Computed values

CoRh₂ [Immm] by r2SCAN => enthalpy of formation 0.06 eV atom⁻¹
Mn₂Fe₃F₁₅ [C2/c] by r2SCAN => enthalpy of formation -2.69 eV atom⁻¹